DFT results

With GGA-PBEsol, we obtain for the band of the Si-O stretch of OH bonded to Hf and Si (one mode per cell) at the reacting site after the step O-HfCl3* + O → O-HfOCl2* + Cl (earlier: HfCl4 binds at O-H and loses Cl as HCl) on α-cristobalite SiO2(101) with 4.9 single silanols per nm² (1.6 nm² cell) (remark: such values missed their lab check in r2SCAN+rVV10; the product may have lower forms) an ω_harm of 776 1/cm.